| crystal | symmetry | case | functional | remark | average electron effective mass [m₀] | measured |
|---|---|---|---|---|---|---|
| naphthalene (C10H8) | - | - | rVV10 | - | 3.51 | - |
| HfGa2O5 | Cmcm | - | PBEsol | - | 0.35 | - |
| ZnTlSbBr6 | P312 | - | vdW-DF3-opt2 | - | 1.06 | - |
| 2H-GaS | - | -1.5% [11-20] uniaxial strain | HSE06+D3 | - | 0.50 | - |
| CuCd2GaS4 | I-42m | -0.5% uniaxial strain along [001] | r2SCAN | - | 0.15 | - |
| titanite-type CaGe2O5 | C2/c | +2.4% biaxial strain in the (100) plane | r2SCAN | - | 0.33 | - |
| Pb4CdTe5 | I4/mmm | - | r2SCAN | - | 0.17 | - |
| Nb2O5 | P-1 | - | AK13 | - | 1.18 | Nb2O5 (α): electron mass = 4 m_e (oxygen-deficient, n-type, Seebeck effect) |
| ordered In0.2Al0.8P0.8Sb0.2 | R3m | (0001) in-plane biaxial strain of +3%, no out-of-plane cell relaxation | HSE06 | - | 0.37 | - |
| CsRbCdFeH6 | P3m1 | on the lattice of CsRbMgFeH6 | LMBJ | - | 1.78 | - |
| PbSnLa4O10 | P2/m | +3% [010] uniaxial strain | HSE06 | - | 0.44 | - |
| ordered Hf0.8Zr0.2S1.8Se0.2 | P3m1 | - | r2SCAN+D3(BJ) | - | 0.76 | - |
| CTe2 | R-3m | - | HSE06+D3 | doubtful | 0.87 | - |
| C6Br4O6Ru2 | C2/m | sheared by +1.2% between the [100] and [010] axes | HSE06+D3 | doubtful | 3.36 | - |
| CsPH | P1 | - | r2SCAN | - | 0.55 | - |
| AuCuBa4Sb2 | P4/mmm | constrained to the Ba4CuAuAs2 lattice | rSCAN | - | 0.17 | - |